Computed values

r2SCAN+rVV10 gives ReKH$_2$Br$_8$ (space group P-1, triclinic) a saturation magnetization of 0.067 T.
r2SCAN+rVV10 gives AgAc$_2$RbS$_4$ (space group Cmcm, orthorhombic) a d$_{NN}$(Ag–S) of 2.57 Å, a d$_{NN}$(Ac–S) of 2.95 Å and a d$_{NN}$(Rb–S) of 3.35 Å.